First-principles data

- Hf$_{3}$Te$_{2}$ (hafnium telluride) in I4/mmm, #139, +1.5% biaxial strain in the (001) plane, other dimensions held: HSE06+D3(BJ) (remark: doubtful) energy relative to the unstrained cell 9.028 meV/atom
- Ge4 Mg1 Se5 in C2/m, #12: SevenNet-l3i5 (machine-learned potential) volume 23 Å³ per atom